Simulation summary

We ran DFT-PBEsol on a (100)-oriented film of ordered Hf₀.₅Ti₀.₅C (thickness ≈ 10 Å, indexed as {110} in the underlying cubic cell, Mo substituted for the outermost Ti) and found that its WF is 4.10 eV.
We ran DFT-r2SCAN on Cu-site Mo in orthorhombic Cu₂GeSe₃ (x_Mo = 10%) and found that its density of states within about 0.4 eV of the Fermi energy is 0.229 states/eV per atom.
We ran DFT-r2SCAN on SrYCr₂O₈ (I-4m2, tetragonal) and found that its cell length a is 7.305 Å and its c lattice constant is 6.311 Å.
When BaB₆ (311) (Pm-3m, cubic) (6.4 Å thick) is calculated with DFT (LDA), the calculated bandgap energy is 0.00 eV.
When CaWO₄ (100) (I4₁/amd, tetragonal) (11.0 Å thick) is calculated with DFT-r2SCAN, the valence band maximum below the vacuum level is 7.88 eV.
When Sc₃Zn₄Si₂ (10-10) (P-62m, hexagonal) (11.1 Å thick) is calculated with r2SCAN+D3(BJ)-ATM, the density of states within about 0.2 eV of the Fermi energy is 0.355 states/eV per atom.
We ran DFT-r2SCAN on La₃Ag₂Ga₄ (C2/m, monoclinic) and found that its density of states within about 0.2 eV of the Fermi energy is 0.579 states/eV per atom.
We ran DFT-r2SCAN on Pd₂Au (001) (C2/c, monoclinic) (11.6 Å thick) and found that its average nearest-neighbor distance ⟨dNN⟩ is 2.781 Å, its slab thickness between the outermost nuclei is 9.419 Å and its closest atom–atom distance is 2.773 Å.